CoLi7 (space group I4/mmm) was studied in DFT (r2SCAN), where its V/N equals 18.0 Å3/atom.